DFT results

crystal, symmetry, functional, wavelength (dip in reflectance) [nm], reflectance (dip in reflectance) [%]
Sr2Mg3In4Al, P-4m2, r2SCAN, 660, 52
Ca2Cu3AuGa4, P-4m2, r2SCAN, 720, 71
TiTaMo, Cm, r2SCAN, 480, 52
ZrTi2In4, I4/mmm, r2SCAN, 440, 39
ordered Zr0.25Ti0.75N, Pm-3m, r2SCAN, 430, 10
Y2HfN3, P-3m1, r2SCAN, 550, 2
Sc3InB4, Pmmm, r2SCAN, 420, 40
NbCoRuGa, F-43m, r2SCAN, 630, 47
CaMgPd4Sn2, R-3m, r2SCAN, 400, 36
Sr2MgAg3Ga4, P-4m2, r2SCAN, 440, 41
La2RuAl3, R-3m, r2SCAN, 440, 53
SrAu2Al2, I4/mmm, r2SCAN, 590, 62
CaCoSi, P4/nmm, r2SCAN+rVV10, 450, 31
BaNi2Sb2, C2/m, r2SCAN, 460, 30
ScCu5Zn2, P4/mmm, r2SCAN, 520, 42
LiRh2Si2, P4/mbm, r2SCAN, 630, 42
Sc8CAs3S3, R-3m, r2SCAN, 700, 22
LaAg4Au, F-43m, r2SCAN, 560, 46
CaTi4Ir5, P4/mmm, r2SCAN, 540, 51
ScRuRhAl, F-43m, r2SCAN, 490, 32
Sr2Cu3InSn4, P-4m2, r2SCAN, 650, 48
VMoRh6, P4/mmm, r2SCAN, 690, 70
FeCo2, I4/mmm, r2SCAN, 520, 46
Ca2Pt3Si, P63/mmc, r2SCAN, 390, 43